Computed values

1. Sr3Fe3TaSi2O14 [P321]: r2SCAN+U G 37 GPa, Young's modulus (Y) 100 GPa
2. BaCu<sub>2</sub>S<sub>2</sub> [I4<sub>1</sub>/amd]: r2SCAN bulk modulus 42 GPa
3. tetragonal ZrOS [P4/nmm]: r2SCAN+rVV10 calculated density 5.64 g/cc, energy above the lowest-energy combination of other phases 8 meV/atom, cohesive energy 6.81 eV atom⁻¹ [experiment: ZrOS (phase not stated): density 4.87 g/cm³]
4. Ge<sub>12</sub>LaPt<sub>4</sub> [Im-3]: r2SCAN calculated density 9.16 g/cc, energy above the lowest-energy combination of other phases 10 meV/atom, cohesive energy 4.72 eV atom⁻¹, N(E<sub>F</sub>) 0.59 per eV per atom